crystal; space group; theory; result; measured
rock-salt TiN; Fm-3m; phonons alone in r2SCAN, at 300 K; "electronic mean free path ℓ at T = 300 K from r²SCAN, with any spin–orbit coupling correction included 3.8 nm; intrinsic (phonon-limited) resistivity ρ at 300 K 16.48 micro-ohm cm"; resistivity = 21.7 μΩ cm (bulk)
wurtsalt ZnZrN₂; -; r2SCAN, of the electrons alone, at long wavelengths; "optical birefringence 0.289; refractive index 2.819"; -